When an I_{Te} center in Pb₂TeS (space group P4/mmm) (on 1 of 8 sublattice sites) is calculated with PBE (remark: doubtful: it includes the strain energy of another functional's geometry), the substitutional energy is 0.19 eV. When the RuNiGe₄ (11-20) surface (space group R-3m) (film thickness 6.1 Å) is calculated with PET-OMAD-S (machine-learned potential), the surface energy γ is 1.09 J/m^2. We ran r2SCAN on the RuCuAl₂ (1 1 0) surface (space group Cmme) (film thickness 6.4 Å) and found that its work function is 4.74 eV. We ran PBEsol on the simple cubic germanium (1 1 1) surface (film thickness 6.2 Å) and found that its D(E) averaged from about 0.2 eV below to about 0.2 eV above EF is 0.757 states/eV per atom.